Within DFT (r2SCAN), the Sc-Ni-Rh-Au compound Sc4NiRh2Au [R-3m] is found to have an absorption cross section per particle volume (C_abs/V) for a small sphere immersed in water, 400 to 700 nm of 23 μm²/μm³ and an absorption cross section per particle volume (C_abs/V) for a small sphere immersed in water, 700 to 1350 nm of 7.8 μm²/μm³.
Within DFT (r2SCAN), the La-Rh-Zn compound LaRhZn3 [P2_1/m] is found to have an absorption cross section per particle volume (C_abs/V) for a small sphere immersed in water, 400 to 700 nm of 15 μm²/μm³ and an absorption cross section per particle volume (C_abs/V) for a small sphere immersed in water, 700 to 1350 nm of 5.1 μm²/μm³.
the Pt-Cu compound Pt4Cu3 [C2/m] was studied in DFT (r2SCAN), where its absorption cross section per particle volume (C_abs/V) for a small sphere immersed in water, 400 to 700 nm equals 15 μm²/μm³ and its absorption cross section per particle volume (C_abs/V) for a small sphere immersed in water, 700 to 1350 nm equals 2.8 μm²/μm³.
Ti2PdP2 (titanium palladium phosphide) [P6_3/mmc] was studied in DFT (r2SCAN), where its absorption cross section per particle volume (C_abs/V) for a small sphere immersed in water, 400 to 700 nm equals 16 μm²/μm³ and its absorption cross section per particle volume (C_abs/V) for a small sphere immersed in water, 700 to 1350 nm equals 5.1 μm²/μm³.